cadmium telluride, Ge-for-Cd substitution (Ge_Cd), q = +2 by DFT-r2SCAN (remark: such values missed their lab check, which had only other elements) → initial-state Te 3d binding-energy shift from the perfect crystal (mean over 4 atoms 2.7 Å from the defect's centre) 1.22 eV, initial-state Cd 3d binding-energy shift from the perfect crystal (mean over 11 atoms 4.7 Å from the defect's centre) 0.58 eV